Computed values

compound & symmetry & method & result \\
\hline
cubic Ca$_{2}$Pt$_{6}$B & Fm-3m & r²SCAN & optical absorption per unit volume of a small spherical particle in water between 400 and 700 nm 14 μm²/μm³; optical absorption per unit volume of a small spherical particle in water between 700 and 1350 nm 3.5 μm²/μm³ \\
tetragonal Mn$_{2}$Ni$_{9}$As & P4/mmm & r²SCAN & total magnetic moment per atom 1.0 Bohr magnetons per atom \\
monoclinic AgAuS$_{3}$ & P2$_{1}$/c & r2SCAN shifted to the HSE06 gap & n(589 nm) at 22° from the a axis 2.68; b-axis refractive index at 589 nm 3.01; refractive index at 19° from [001] at a wavelength of 589 nm 3.01 \\
tetragonal ordered FeGa$_{0.5}$Al$_{0.5}$ & I4/mmm & r²SCAN & intraband plasma frequency 4.51 eV; Fermi-surface rms average of v$_{F}$ 5.16 ×10⁵ m/s; interconnect figure of merit ρλ 12.8 ×10⁻¹⁶ Ω m²; minimum unscreened plasma frequency 3.60 eV; largest intraband plasma frequency 4.91 eV; ρ$_{0λ}$ along the best axis 10.7 ×10⁻¹⁶ Ω m² \\